- trigonal Mo$_3$V$_2$Nb$_4$ (P$\bar{3}$m1): r2SCAN shear modulus 62.2 GPa, Young's modulus 168 GPa, Poisson ratio 0.35, density 8.67 g/cm³, hydrostatic bulk modulus 188 GPa, universal anisotropy index 0.83